Simulation summary

Calculations on LiAgGe (P63/mmc) with DFT (PBEsol) yield an elastic Debye temperature of 244.2 K.
Calculations on TiAlN2 (P4/mmm) with DFT-LDA yield an elastic Debye temperature of 1034 K.
With DFT (PBEsol), we obtain for WAlC2 (P3m1) an elastic Debye temperature of 414.2 K.
With DFT (PBEsol), we obtain for ZrWN (P3m1) (lattice fixed to that of ZrWC) an elastic Debye temperature of 421.3 K.